First-principles data

CaAg₂Zn₂ (I4/mmm), In(Ag) center, sublattice concentration 1/10
functional: HSE06
remark: doubtful: it includes the strain energy of another functional's geometry
substitution energy: -0.2 eV

chalcopyrite ZnGeP2 (I-42d), As substituting for Zn, 1 in 8
functional: r2SCAN
lattice constant a: 5.503 Å
lattice constant c: 10.71 Å
mean distance from the doped site to its 4 nearest neighbours: 2.505 Å
change in volume per atom: 1.856 %

BaMgAuAg (R3m), V(Ba)× center, 32-site supercell
functional: HSE06
density of states within about 0.4 eV of the Fermi level: 0.409 states/eV per atom

(0001) bismuth sulphide surface (R-3c), t_film = 12.4 Å
functional: HSE12
calculated smallest direct gap: 2.291 eV
observed: Bi2S3 (Pnma): smallest direct gap 1.7 eV (electrodeposited film)

InGa₃PAs₃ (R3m), V(Ga)× center (site 2 of 3), vs. pure elements, 32 atoms/cell
functional: PET-OMAD-S (machine-learned potential)
formation energy: 3.6 eV

Nb₃In (Pm-3n), Ti(In) center, sublattice concentration 1/8
functional: HISS
density of states within about 0.4 eV of the Fermi level: 0.883 states/eV per atom

AuCu₃ (I4/mmm), Cd(Cu) center (site 1 of 2), sublattice concentration 1/24
functional: HSE06
density of states within about 0.4 eV of the Fermi level: 0.240 states/eV per atom

ScNb2Si2 (P4/mbm), (100) surface, 6.9 Å film
functional: HSE06
work function: 3.8 eV

Ga5Al2P7 (R3m), neutral Li interstitial, 42-atom cell
functional: r2SCAN
largest shift of a host atom: 0.066 Å

Sc2CuGa2 (C2/m), neutral Cu-on-Sc antisite (10-fold site), 30-atom cell, from the pure elements
functional: r2SCAN
formation energy: 2.0 eV

(110) TiV₅Mn₄ surface (P4/mmm), t_film = 8.1 Å
functional: LDA
work function: 4.4 eV

YAgS2 (P3m1)
functional: PBEsol
shear modulus (Hill average): 19.25 GPa
Young's modulus (Hill average): 53.08 GPa
elastic constant C11: 116.8 GPa
elastic constant C12: 52.94 GPa
elastic constant C13: 52.10 GPa
elastic constant C33: 106.9 GPa

Mo₂WVSe₅Te₃ (Pm)
functional: r2SCAN+D3(BJ)
mean distance from Mo to its 6 nearest neighbours: 2.620 Å
mean distance from W to its 6 nearest neighbours: 2.565 Å

Hf₄SeSTe₆ (P3m1)
functional: LDA
remark: doubtful: it includes the strain energy of another functional's geometry
energy of mixing from Hf2SeTe3 and Hf2STe3 in the P-3m1 structure: -0.296 meV/atom

Sn₃Se₄ (R-3m), 2D form, 1 monolayer
functional: r2SCAN+rVV10
cleavage energy: 0.3 J/m²

CaAg₂TeSe₄ (Imma)
functional: PET-OMAD-S (machine-learned potential)
shear modulus (Hill average): 19.57 GPa
Young's modulus (Hill average): 52.94 GPa
Poisson's ratio (Hill average): 0.353
longitudinal speed of sound in a polycrystal: 3.675 km/s
transverse speed of sound in a polycrystal: 1.753 km/s
elastic Debye temperature: 207.0 K

(010) MnFe₅Co₂ surface (Cmm2), t_film = 5.9 Å
functional: PBEsol
remark: doubtful: the cells may be in different spin or electronic states, so their differences needn't come from the stated change
magnetic moment: 2.1 μB per atom

PdNiCuIn₂ (P3m1), Pdᵢ× center, vs. pure elements, 30 atoms/cell
functional: r2SCAN
formation energy: -1.6 eV

(010) OsBiSe surface (P2₁/c), t_film = 6.4 Å
functional: HISS
calculated smallest direct gap: 0.902 eV

(001) Co₂Pt₂Ni₅ surface (C2/m), t_film = 10.8 Å
functional: r2SCAN+rVV10
density of states within about 0.2 eV of the Fermi level: 0.957 states/eV per atom
spin polarisation near the Fermi level: -69.11 %
largest spin moment on one atom: 2.233 μB

MnFe₂Ni (P3m1)
functional: PBEsol
density of states within about 0.2 eV of the Fermi level: 1.241 states/eV per atom
mean Fermi velocity: 2.623 10⁵ m/s
spin polarisation near the Fermi level: -14.02 %
shear modulus (Hill average): 141.4 GPa
Young's modulus (Hill average): 358.1 GPa
elastic constant C11: 467.1 GPa

CoAlGe (P4/nmm), Si(Ge) center, sublattice concentration 1/8
functional: LDA
remark: doubtful: it includes the strain energy of another functional's geometry
substitution energy: -0.4 eV

(100) NbCuAl surface (I4mm), t_film = 8.6 Å
functional: MACE-MPA-0 (machine-learned potential)
surface energy: 1.9 J/m²

Mg₃ZnAl₃ (P6₃/m), Ga(Al) center, sublattice concentration 1/12
functional: PBEsol
substitution energy: -0.2 eV

nickel phosphorus triselenide (C2/m)
functional: GAM
remark: not the ground state; doubtful: it includes the strain energy of another functional's geometry
formation energy: 0.0 eV per atom

(100) Zr₃Ir surface (I-42m), t_film = 13.3 Å
functional: r2SCAN
surface energy: 2.0 J/m²

Co2TeO3Cl2, N substituting for O (site 2 of 2) in a sheet, 1 in 12
functional: PBEsol
lattice constant a: 4.904 Å
lattice constant b: 6.372 Å
height between the outermost atoms: 8.281 Å
mean distance from the doped site to its 3 nearest neighbours: 1.867 Å
change in area per atom: -0.879 %

BiSbTe₂Se, 2D form
functional: PBEsol+D3(BJ)
ionization energy: 5.3 eV

rhombohedral KNbO3 (R3m), Pb substituting for K, 1 in 7
functional: PBEsol
substitution energy: 2.0 eV

CaCoS₂O₈ (C2/m)
functional: PBEsol
largest spin moment on one atom: 2.543 μB

(100) Fe₂CoPt surface (I-4m2), t_film = 3.6 Å
functional: HISS
remark: doubtful: the cells may be in different spin or electronic states, so their differences needn't come from the stated change
magnetic moment: 2.4 μB per atom

Ga₄Se₃S (Pmc2₁)
functional: r2SCAN+D4
hole mass (harmonic mean over directions): 0.374 m_e